Simulation summary

Crystal & Case & Theory & Remark & Result \\
\hline
gallium zinc oxide (amorphous, 1 Ga per 2 Zn) & O atom (bonded to 1 Ga and 2 Zn at 1.87 to 2.06 Å), melt-quench model no. 7, without defects & LAK on r²SCAN geometries & such values missed their lab check; a learned potential made the glass & oxygen-17 quadrupolar coupling C_Q -2.91 MHz \\
Zn2SnO4 (P4122) with Ti on 25% of the Sn sites (3.1×10²¹ cm⁻³) & periodic array of neutral dopants, at the undoped r2SCAN lattice, no spin-orbit coupling & TASK on r²SCAN geometries & not checked against measurements & doping-induced valence band edge shift (aligned at the host cores) 0.003 eV; unfolded weight at the valence band edge E$_{v}$ 96 %; fraction of the valence band edge state on titanium 0.3 %; ΔE$_{CBM}$ (doped minus undoped, host cores aligned) 0.343 eV; spectral weight retained by the conduction band edge 90 %; fraction of the conduction band edge state on titanium 1.9 % \\
O vacancy near the interface of SiO$_{2}$ on Si$_{0.75}$Ge$_{0.25}$(001) at the in-plane lattice constant of Si & 0.9 Å into the Si0.75Ge0.25 from interface 1, total charge 0, reaction: Si-Si + H2O → Si-OH + H-Si & r²SCAN+rVV10 & one path at one site in one model; the bonds that change differ from those named; the reactants have a lower arrangement; not checked against measurements & initial-state energy relative to the isolated neutral site and gas-phase H$_{2}$O -0.32 eV \\
amorphous In-Zn oxide (In:Zn = 1:3) & Zn atom (bonded to 4 O; 2.34 Å from the defect) at interstitial H (charge +1; as a hydroxyl; nearest metals Zn at 2.3 Å, Zn at 2.5 Å, In at 2.8 Å, In at 2.8 Å and In at 3.0 Å) & HSE06 on r²SCAN geometries & such values missed their lab check; a learned potential made the glass; includes a lasting rearrangement of the glass; the sign means little, as η is near 1 & ⁶⁷Zn NMR quadrupolar coupling parameter C_Q 11.7 MHz \\
a-In–Ga–Zn–O with cation ratio In:Ga:Zn = 2:1:3 & Zn atom (bonded to 4 O; 3.03 Å from the defect) at an O vacancy (charge 0; the missing O was bonded to 2 In and 1 Zn; nearest metals In at 2.0 Å, Zn at 2.3 Å, In at 2.6 Å, Zn at 2.6 Å and In at 3.0 Å) & LAK on r²SCAN geometries & such values missed their lab check; a learned potential made the glass; it may ionize in a larger cell & ⁶⁷Zn NMR quadrupolar coupling parameter C_Q 19.7 MHz \\
product complex of the gas-phase abstraction Ni(acac)2 + NH2 → Ni(CH3C(O)CHC(CH2)O)(acac) + NH3 & quartet; acac: acetylacetonate & PBE0-D3(BJ)//ωB97X-D3(BJ) (ωB97X-V for some structures) & not checked against measurements; a ground state's spin is unsure & enthalpy minus the summed enthalpies of the isolated reactants, all at 298 K -124.0 kJ/mol \\
indium zinc oxide (amorphous, 5 In per 1 Zn) & O atom (bonded to 2 In and 1 Zn; to 2 In and 2 Zn without the defect; 2.74 Å from the defect) at an O vacancy holding one H (charge +1; as H on metal; the missing O was bonded to 4 In; nearest metals In at 2.0 Å, In at 2.3 Å, In at 2.5 Å, In at 2.9 Å and Zn at 3.4 Å) & LAK on r²SCAN geometries & such values missed their lab check; a learned potential made the glass & oxygen-17 quadrupolar coupling C_Q 4.13 MHz \\
a-In–Ga–Zn–O with cation ratio In:Ga:Zn = 1:3:6 & O atom (bonded to 2 Ga and 2 Zn; 2.69 Å from the defect) at an O vacancy holding one H (charge -1; as H on metal; the missing O was bonded to 1 In, 1 Ga and 2 Zn; nearest metals Zn at 1.5 Å, Ga at 1.7 Å, Zn at 2.0 Å, In at 2.6 Å and Ga at 3.5 Å) & HSE06 on r²SCAN geometries & such values missed their lab check; a learned potential made the glass; metals trap two of the electrons, and in HSE06 such forms are almost never as stable as charge +1; the sign means little, as η is near 1 & oxygen-17 quadrupolar coupling C_Q 2.65 MHz \\
Cu at the Ir(111)/TaN(0001) coincidence interface with N-terminated WC-type TaN & area per solute 1.02 nm², supercell with 16:13 surface cells, rotation angle 13.9°, in-plane strains in TaN of 2.7% and 2.7% & PBEsol & the same calculation in r2SCAN missed its lab check; an idealized interface, with no sites tried inside the TaN; the fracture surfaces are metastable & solute-induced change in the work of separation per solute atom in the Rice-Wang model, solute on the Ir side after fracture (negative = embrittling) -1.11 eV \\
otherwise clean InAs(110) surface & reaction Al(CH3)2* → AlCH3* + CH3* (decomposition of an adsorbed fragment; the group's CH3 moves to a surface In atom that is bonded to its site, and its Al atom bonds to a surface As atom that is two bonds from its site) at two bonded surface atoms (In-CH3 and As-Al(CH3)2), 1.57 nm² simulation cell & RPBE//r²SCAN+rVV10 & r2SCAN+rVV10 missed its lab check on barriers; the surface rearranged as it relaxed & activation barrier from the start of the path 0.84 eV; backward reaction barrier 0.18 eV \\
α-cristobalite SiO2(101) with 4.9 single silanols per nm² & intact adsorbed Zr(OiPr)4, coverage 0.61 per nm² & r²SCAN on r²SCAN+rVV10 geometries & at best metastable, as a reacted form is lower & change in vacuum level on adsorption (after minus before) -0.35 eV \\
•As(Ga2As) dangling bond near the Al$_{2}$O$_{3}$/GaAs(001) interface with As termination & 1.2 Å into the GaAs from interface 1, the upper As-terminated (001) face of GaAs against Al2O3, total charge 0, reaction: As• + HF → As-F + H & r²SCAN & one path at one site in one model; the released atom ends up bonded, not free; an end point may not be fully relaxed; more than one step, with one saddle converged; not checked against measurements & activation energy for the reverse reaction, E$_{a}$,r 0.98 eV \\
GeH(GeH$_{3}$)$_{2}$-GeH$_{3}$ germanium cluster model with its Ge-Ge bond oxidized by H$_{2}$O$_{2}$ and HCl in aqueous solution & 3 more explicit waters, c(etchant) = 1 mol/L, etchant preassembled, oxidation in one step & ωB97M-V/SMD//B3LYP-D4 & this method missed its lab check; probably too high, as this functional overestimates saddles with a long O-O bond & ΔG$_{TS}$ relative to separated reactants, 2 Ge-O bond formations, Ge-Ge scission, O-O scission and H transfer, 25 °C 150.8 kJ/mol \\
indium gallium oxide (amorphous, 1 In per 2 Ga) & random atom, in the absence of defects & LAK ΔSCF on r²SCAN geometries & not checked against measurements; a learned potential made the glass & avg. ΔBE(In 3d) (16 sites, vs. mean In BE of the defect-free film) 0.04 eV; lowest of 16 site-resolved indium 3d binding-energy shifts, with the indium mean in the defect-free film taken as zero -0.41 eV; In 3d core-level binding energy shift relative to the In average in the defect-free film (maximum over 16 sites) 0.51 eV; In 3d binding energy shift scatter (1σ, 16 sites) 0.27 eV; average In 3d chemical shift for indium bonded to 5 O (6 sites, relative to the mean indium binding energy in the defect-free film) 0.15 eV; average In 3d chemical shift for indium bonded to 6 O (9 sites, relative to the mean indium binding energy in the defect-free film) -0.01 eV \\
the reaction HfCp(NH)Cl2* → Hf(HCl)CpNCl* on Hf/N-terminated HfN(100) & - & harmonic transition-state theory on rev-vdW-DF2 & this method missed its lab check on barriers; no saddle, and the path may rise further & lg(k$_{fwd}$/s⁻¹) at 200 °C -18.6; lg(k$_{fwd}$/s⁻¹) at 300 °C -12.8; lg(k$_{fwd}$/s⁻¹) at 400 °C -8.7; log10 of the reverse rate constant in s⁻¹ at 300 °C 11.6 \\
gallium zinc oxide (amorphous, 2 Ga per 1 Zn) & Ga atom (bonded to 4 O; 3.85 Å from the defect) at interstitial H (charge +1; as a hydroxyl; nearest metals Zn at 2.3 Å, Ga at 2.4 Å, Zn at 2.8 Å, Ga at 3.0 Å and Ga at 3.1 Å) & LAK on r²SCAN geometries & such values missed their lab check; a learned potential made the glass & ⁷¹Ga NMR quadrupolar coupling parameter C_Q -10.2 MHz \\